First-principles data

Compound; Symmetry; Case; Theory; Remark; Result
HgAgCsCl4; #11; -; r²SCAN+rVV10; -; Ag quadrupolar asymmetry parameter ηQ 0.23
Fe(C4H4N8)(SCN)2·2H2O; #2; -; r²SCAN + spin-orbit coupling; "The undoped crystal's own electrons and holes change the coefficient by 10 μV/K or more up to 10¹⁹ per cm³ at 600 K and up to 10²⁰ at 900 K, and the second set's often at heavier doping and lower temperature too. Those values hang on the gap, and on giving electrons and holes the same relaxation time. r2SCAN usually makes a gap too narrow; The holes are so heavy that they may hop rather than move in bands, which the calculation assumes"; "undoped electrical conductivity over relaxation time along the best-conducting direction at 300 K 1.8e-05 ×10¹⁸ per Ω m s; undoped σ/τ along the second-best conducting axis at 300 K 1.4e-05 ×10¹⁸ per Ω m s"
ScLu3O6; #148; -; GW (G0W0 from r²SCAN); -; "computed smallest direct band-gap energy Eg,dir 6.55 eV; computed fundamental gap including spin–orbit effects 6.39 eV; computed smallest same-k valence-to-conduction gap with SOC 6.39 eV"
Ti3W(PO4)6; R3; C on O's site, site 9b at 0.18 0.72 0.83, in the growth that favours it most; r²SCAN with HSE06 band edges; further charges may be stable; "formation energy E_f of the defect with charge +4 for a Fermi level at the top of the valence band -2.56 eV; formation energy E_f of the defect with charge +3 for a Fermi level at the top of the valence band -1.16 eV"
Zn2Au2Li; #12; -; r²SCAN; -; "modulus of the gold nuclear quadrupole coupling e²Qq/h 116 MHz; highest pure quadrupole resonance frequency of gold 58.2 MHz"
Zr2IrIn; P4/mmm; 193Ir Mössbauer spectrum; r²SCAN; -; "quadrupole splitting ΔEQ of Ir -2.22 mm/s; EFG Vzz (Ir) -14.4 ×10²¹ V/m²; Ir quadrupolar asymmetry parameter ηQ 0.00"
Y4Al; I4/m; -; r²SCAN; -; "EFG Vzz (Y) 0.92 ×10²¹ V/m²; Y quadrupolar asymmetry parameter ηQ 0.79; EFG Vzz (Al) 0.44 ×10²¹ V/m²; modulus of the aluminum nuclear quadrupole coupling e²Qq/h 1.56 MHz; highest pure quadrupole resonance frequency of aluminum 0.467 MHz"
WN2 (tungsten dinitride); #227; nitrogen-on-tungsten antisite defect; r²SCAN with HSE06 band edges; "further charges may be stable; From another starting structure this defect rearranged the whole cell, so a lower form exists, its energies are upper limits, and its levels may be wrong"; "(+3/+2) defect level above the top of the valence band 1.18 eV; (+3/+2) defect level below the bottom of the conduction band 0.19 eV"
HfBa2O4; #139; interstitial hafnium, growth conditions most conducive to defect formation; r²SCAN with HSE06 band edges; -; formation energy E_f of the defect with charge +2 for a Fermi level at the top of the valence band -0.95 eV
CdO (cadmium oxide); #186; -; HSE06 + spin-orbit coupling; -; "intrinsic a-axis conductivity normalised by the relaxation time τ at 600 K 0.00032 ×10¹⁸ per Ω m s; intrinsic a-axis conductivity normalised by the relaxation time τ at 900 K 0.017 ×10¹⁸ per Ω m s; undoped electrical conductivity over relaxation time along the c axis at 600 K 0.00031 ×10¹⁸ per Ω m s; undoped electrical conductivity over relaxation time along the c axis at 900 K 0.016 ×10¹⁸ per Ω m s"
3C-SiC; F-43m; Mn on Si's site; r²SCAN with HSE06 band edges; -; "(+1/0) defect level above the top of the valence band 1.55 eV; (+1/0) defect level below the bottom of the conduction band 0.68 eV"
Sr2Ir2Ge; C2/c; -; r²SCAN; -; "EFG Vzz (Ir) -21.3 ×10²¹ V/m²; Ir quadrupolar asymmetry parameter ηQ 0.70"
Sr4S3; R-3m; -; r²SCAN+rVV10; -; "ρλ figure of merit along the worst transport axis 240 ×10⁻¹⁶ Ω m²; spin polarization of the current -55 %"
Pt3RuNi2; #65; -; r²SCAN + spin-orbit coupling; -; "magnetocrystalline anisotropy coefficient 7.48 MJ/m³; magnetocrystalline anisotropy (MCA) 1.3 meV per magnetic atom; anisotropy field 40 T; magnetic hardness parameter 6.56; theoretical (BH)_max 43 kJ/m³"
C20H12AgN3O3; #2; -; r²SCAN+rVV10 shifted to the HSE06 gap; -; V-number 8.1
BiAsSe3; P21/m; -; HSE06 + spin-orbit coupling; -; "Seebeck coefficient along the maximum-conductivity direction at zero doping and T = 600 K -12 μV K⁻¹; Seebeck coefficient along the maximum-conductivity direction at zero doping and T = 900 K 33 μV K⁻¹"